## reaction Ta(N(CH3)2)3(NH2)* → Ta(N(CH3)2)3* + NH2* on N-terminated ε-TaN(10-11)
RPBE//rev-vdW-DF2 results
remark: a much lower path may exist
activation barrier relative to the adsorbed reactant: 0.86 eV

## fourth transition state in the aqueous cleavage of the Zr-O bond of Zr(OH)3-OSi(OH)3 (a cluster model of a silicate of Zr) by HF2⁻, 3 further explicit waters, etchant at 1 mol/L, a path on which the metal first binds the new group; at this point: Zr-O breaks
ωB97M-V/SMD//B3LYP-D4 results
Wiberg index of the scissile Zr–O bond to the leaving group: 0.06
IAO atomic charge at the Zr centre: 1.83 e
IAO partial charge of the leaving oxygen atom: -0.90 e

## t-phase HfO₂ (space group P42/nmc) with 6.25 cation% Y and 6.25 cation% Ta, epitaxial constraint: polar phase (001), biaxial strain 0%, orientation of lowest energy for this phase, 1 SQS, Hf₂₈Y₂Ta₂O₆₄
HSE06 on r2SCAN+rVV10 geometries results
remark: not checked against measurements; the tetragonal cell is distorted, and is tetragonal only on average
theoretical band-gap energy (counting any defect levels): 5.53 eV

## α-AlF3(01-12) at its fivefold site, reaction AlI3* → Al vacancy + AlI3(g) at a top Al atom (originally bonded to 5 F), 1.92 nm² cell
r2SCAN+rVV10 results
remark: not checked against measurements; a state may be metastable
desorption energy of the volatile etch product: 2.59 eV

## zincblende Si₀.₅Ge₀.₅, point defect Fe_Si, ordered alloy, total magnetic moment 5 μB for q = -1 and 4 μB for q = -2
DFT-HSE06 results
remark: such values missed their lab check
structural relaxation energy of the q = -1 state from the atomic positions of the q = -2 state: 0.04 eV
Huang-Rhys parameter for charge state -1, from the relaxed geometry of charge state -2: 1.5
effective mode energy in charge state -1, one-dimensional -1/-2 configuration coordinate: 24 meV
structural relaxation energy of the q = -2 state from the atomic positions of the q = -1 state: 0.03 eV
Huang-Rhys parameter for charge state -2, from the relaxed geometry of charge state -1: 1.4
effective mode energy in charge state -2, one-dimensional -1/-2 configuration coordinate: 24 meV

## reaction Ru(cymene)(chd)* → Ru(cyclo[CH2CHCHCHCHCH])(cymene)* + H* on Ru(0001) precovered with 5.0 H per nm², 1.59 nm² cell, chd: 1,3-cyclohexadiene, cymene: p-cymene
harmonic transition-state theory on optB88-vdW//rev-vdW-DF2 results
remark: the same calculation in rev-vdW-DF2 missed its lab check on clean surfaces' barriers; the search may have missed a lower arrangement of the layer; any barrier to entering the layer is left out; may be too fast, as any rise to the separated fragments isn't counted
log10 of the unblocked reaction probability per gas-surface encounter at 300 °C (no blocking by the layer): 0.0

## aqueous cleavage of the Si-Br bond of Si(SiH3)3-Br (a cluster model of silicon after a halogen's etch) by water (helped by NH4⁺), 3 extra explicit H2O, [etchant] = 1 M, associative pathway
PBE0-D3(BJ)/SMD//B3LYP-D4 results
remark: this method missed its lab check; the change with temperature is unreliable
decadic logarithm of the Eyring–Polanyi rate per bond in s⁻¹ at 80 °C with etchant at 1 mol dm⁻³: 5.5

## gaseous CaI⁺, singlet, cation of: calcium monoiodide
ωB97X-D3(BJ) results
net atomic charge of calcium in the Hirshfeld scheme: 1.19 e
net atomic charge of iodine in the Hirshfeld scheme: -0.19 e

## H_i in a-In-Ga-Zn-O (In:Ga:Zn = 2:1:2), 161-atom cell, configuration 6, Fermi energy at the conduction band edge, ½H₂ reference
HSE06 (relaxed in HSE06) results
remark: a learned potential made the glass; not checked against measurements
ΔEf(q = -1) at the lowest-energy site, with q = -1 limited to the hydride: 0.92 eV
minimum formation energy across sites in the -1 charge state (O–H configuration with two electrons trapped nearby): -0.26 eV

## methylated amorphous SiO₂ with 2.8 × 10¹⁴ Si-CH₃/cm² and 1.4 × 10¹⁴ OH/cm² (SiOCH model), reaction O-H* + Mo(NMe2)4 → O-Mo(NMe2)3* + HNMe2 (Mo(NMe2)4 = tetrakis(dimethylamido)molybdenum), 1.45 nm² surface unit cell
optB88-vdW//r2SCAN+rVV10 results
remark: r2SCAN+rVV10 missed its lab check on barriers; one patch of a glass that a learned potential made; the slab may have a lower form
ΔE‡ (from the adsorbed state): 0.10 eV
transition-state energy relative to the separated reactants: -1.05 eV

## Mg (I4/mmm, #139), geometry optimized at the r²SCAN level
r2SCAN + Boltzmann transport with a constant mean free path results
remark: this method missed its lab check; in the main functional it relaxed into a higher symmetry; the lattice has imaginary phonons at 295 K in one or more functionals; the bands' parts of the mean Hall coefficient nearly cancel, so unequal scattering could change even its sign
apparent carrier concentration from the magnitude of the mean Hall coefficient at 295 K: 21.4 ×10²² cm⁻³
carrier Hall mobility normalised to a mean free path of 1 nm at 295 K: 0.357 cm²/(V s)

## Al₂Cu (I4/mcm, #140), point defect Ar_Al
DFT-r2SCAN results
remark: not checked against measurements
ΔEf relative to the most stable Ar site (Cu-rich limit set by E_f = 0 for a native defect): 0.00 eV
ΔEf relative to the most stable Ar site (Al-rich limit set by E_f = 0 for a native defect): 0.00 eV
ΔEf relative to the most stable Ar site (midpoint chemical potentials): 0.00 eV

## the reactant complex of the gas-phase abstraction Ru(chd)(CO)3 + CH3 → Ru(cyclo[CH2CHCHCHCHCH])(CO)3 + CH4, doublet; chd: 1,3-cyclohexadiene
ωB97X-D3(BJ) results
carbon–hydrogen distance for the bond that the reaction cleaves: 1.10 angstrom
Mayer bond order (MBO) of the C–H bond cleaved during the reaction: 0.94
d(C–H) for the bond formed by the reaction: 3.64 angstrom
MBO(C–H) for the bond formed during the reaction: 0.00

## the aqueous cleavage of the Si-O bond of Si(OSiH3)3-OH (a cluster model of SiO2) by H2F3⁻, 3 further explicit waters, etchant at 1 mol/L, an alternative to the lowest path found, associative path
r2SCAN-D4/SMD//B3LYP-D4 results
remark: this method missed its lab check
Gibbs free energy of activation ΔG‡ at 25 °C for the greatest climb from the reactants or any previously reached minimum: 42.5 kJ/mol

## oxygen vacancy in amorphous mixed Ga–Zn oxide, metal ratio Ga:Zn = 1:5, 150-atom cell, configuration 6, Fermi energy at the conduction band edge, ½O₂ reference
DD-PBE0 results
remark: a learned potential made the glass; not checked against measurements; corrected for the glass's own relaxation
sum of the lowest formation energy and the long-range migration barrier, charge +2: 4.85 eV

## gaseous Ir(CNMe), name: (methyl isocyanide)iridium
binary-encounter-Bethe (BEB) theory on Hartree-Fock orbitals with an ωB97M-V threshold results
remark: not checked against measurements; Hartree-Fock's electronic state may differ from DFT's
total electron-impact ionization cross section at 8 eV: 0.144 Å²
total electron-impact ionization cross section at 10 eV: 0.768 Å²
total electron-impact ionization cross section at 12 eV: 1.91 Å²
total electron-impact ionization cross section at 15 eV: 3.57 Å²
total electron-impact ionization cross section at 20 eV: 6.17 Å²
total electron-impact ionization cross section at 30 eV: 9.82 Å²

## amorphous In-Ga-Zn oxide (In:Ga:Zn = 1:1:4), O atom (bonded to 1 Ga and 3 Zn; 3.31 Å from the defect) at an O vacancy (charge +2; the missing O was bonded to 1 In and 3 Zn; nearest metals Zn at 2.4 Å, Zn at 2.4 Å, Zn at 2.4 Å, In at 2.6 Å and Zn at 3.1 Å)
DFT-r2SCAN results
remark: such values missed their lab check; a learned potential made the glass; includes a lasting rearrangement of the glass; the sign means little, as η is near 1
C_Q(¹⁷O): -1.37 MHz
quadrupolar asymmetry: 0.96

## dissociative ionization of gaseous V(O)H₃ by electron impact to give rearranged VH₃⁺, neutral O and 2 outgoing electrons
PBE0-D3(BJ)//ωB97X-D3(BJ) results
remark: not checked against measurements
Eth (thermochemical, 0 K): 12.70 eV

## ZrO₂ with the monoclinic P21/c structure, Al acceptors on 6.25% of the cation sublattice, O-site vacancies (1.56%) providing charge compensation, epitaxial constraint: polar phase (001), biaxial strain +2%, orientation of lowest energy for this phase, 1 SQS, Zr₃₀Al₂O₆₃
DFT-PBEsol results
remark: not checked against measurements
shortest cell edge in the pseudocubic setting: 5.132 angstrom
intermediate edge length of the pseudocubic cell: 5.134 angstrom
max(apc, bpc, cpc): 5.345 angstrom

## hexagonal BN, Hᵢ–V_N, at the measured lattice, charge -1, spin 1/2, about Cs symmetry, nucleus: B with 2 N at 1.48 to 1.58 Å and 1 B at 1.86 Å, with the most spin, mean of 2 alike
r2SCAN on HSE06 geometries results
nuclear quadrupole coupling constant of ¹¹B: 1.86 MHz
net spin within the atom's Voronoi cell: 0.312 electrons

## gaseous Ru(NH2)3, name: triamidoruthenium
PBE0-D3(BJ)//ωB97X-D3(BJ) results
remark: not checked against measurements
vertical IE: 7.76 eV
vertical electron affinity (VEA): 0.48 eV
adiabatic electron affinity Eea: 0.57 eV
vertical photodetachment energy of the anion: 0.50 eV

## monoclinic HfO2 (P21/c), interstitial H next to interstitial N, net spin 1 μB at charge +1 and 0 μB at charge 0, in a metastable form at charge 0
DFT-HSE06 results
remark: one charge is never the lowest (negative U)
E(+1/0) - E_VBM: 2.12 eV
E_CBM - E(+1/0): 3.60 eV

## gas-phase dissociative electron attachment e⁻ + BCl2(StBu) → BCl(StBu) + Cl⁻
PBE0-D3(BJ)//ωB97X-D3(BJ) results
remark: not checked against measurements
Eth (thermochemical, 0 K): 1.34 eV

## a free-standing (100) film of 6 cation layers cut from polar orthorhombic (Pca21) Hf0.5Zr0.5O2, polar axis c, Hf and Zr in alternate planes, 1×2 cell, bare, doped with 2 N for O and 1 O vacancy per 51 Å² cell, dopants in the middle layers
r2SCAN+rVV10 results
remark: not checked against measurements; the doped film is only metastable
mean number of cations bound to N: 4
average N bond length: 2.130 angstrom
average Bader charge on the nitrogen atoms: -1.67 e
shortest distance from O vacancy to N: 3.82 Å
N–N nearest-neighbour separation: 2.77 angstrom
average change in host bond vectors far from the dopant sites: 0.12 angstrom